compound	case	theory	remark	excess stress per face along the cell's 5.06 Å edge (positive if tensile) [N/m]	excess stress per face perpendicular to the cell's 5.06 Å edge (positive if tensile) [N/m]	magnitude of the shear excess stress per face along the cell's 5.06 Å edge [N/m]
slab model of the orthorhombic Pca21 ZrO$_{2}$ (101) surface (free-standing, 8 cation layers)	polar axis c, bare	r2SCAN+rVV10	not checked against measurements; includes the effect of the field from its faces' net charge; it may have no barrier to the lower form; only metastable	-2.91	1.81	0.02